DFT results

hexagonal molybdenum monocarbide [P6̄m2], Ga diffusion via vacancies, substitutional on the Mo site, paired with V_Mo / r2SCAN meta-GGA (remark: this method missed its lab check) / activation energy for diffusion with a frozen-in vacancy concentration 2.10 eV
m-zirconium(IV) oxide, Cl on the O site neighboring interstitial O, charge -2, spin 1/2, on the O site with 3 Zr at a mean 2.09 Å, about C1 symmetry, nucleus: Zr with 6 O at 2.11 to 2.28 Å and 1 Cl at 2.48 Å, with the most spin / DD-PBE0 on HSE06 geometries (remark: not checked against measurements) / CQ(⁹¹Zr) -27.4 MHz